DFT results

Crystal & Space group & Case & Theory & Remark & Formation energy [eV] \\
\hline
YSc4InN6 & P3m1 & point defect In_Sc (q = 0) (site 4 of 4), 36 atoms per supercell, pure elements as reference & r2SCAN+D3(BJ)-ATM & - & 4.65 \\
NbRhPtPd & I-4m2 & point defect V_Rh (q = 0), 32 atoms per supercell, pure elements as reference & PBEsol & - & 2.19 \\
MnGaAl & P42/mmc & point defect V_Ga (q = 0), 24 atoms per supercell, pure elements as reference & PET-OMat-S (machine-learned potential) & - & 2.67 \\
ordered W0.125Mo0.875 & R-3m & point defect V_W (q = 0), 32-atom host supercell, Mo-rich regime & r2SCAN+SOC & doubtful: it includes the strain energy of another functional's geometry & 3.17 \\
TaNi6Zn & P-6m2 & point defect V_Ni (q = 0) (site 1 of 2), 24 atoms per supercell, pure elements as reference & vdW-DF-cx & doubtful: it includes the strain energy of another functional's geometry & 1.72 \\
NiRe2O8 & P-3m1 & neutral Re vacancy, 33-atom cell, from the pure elements & r2SCAN & doubtful: it includes the strain energy of another functional's geometry & 12.83 \\
Sc3PdAg3O8 & C2/m & point defect V_Sc (q = 0) (site 2 of 2), 30 atoms per supercell, pure elements as reference & PET-OMat-S (machine-learned potential) & - & 11.58 \\
YbNiC2 & Amm2 & point defect V_Yb (q = 0), 32 atoms per supercell, pure elements as reference & LDA & doubtful: it includes the strain energy of another functional's geometry & 4.61 \\
Ta4Co3 & P6/mmm & point defect V_Ta (q = 0) (15-fold site), 28-atom host supercell, Co-rich regime & SevenNet-0 (machine-learned potential) & - & 3.19 \\
Cs2LiCrI6 & P-3m1 & point defect O_i (q = 0), 30 atoms per supercell, pure elements as reference & HSE06 & doubtful: it includes the strain energy of another functional's geometry & 2.19 \\
InGaAl2N4 & Amm2 & point defect V_Ga (q = 0), 32 atoms per supercell, pure elements as reference & PET-OMat-S+D3(BJ) (machine-learned potential) & - & 7.24 \\
V4AuSiC2 & P-6m2 & neutral V-on-Au antisite, 32-atom cell, from the pure elements & r2SCAN+SOC & - & 0.19 \\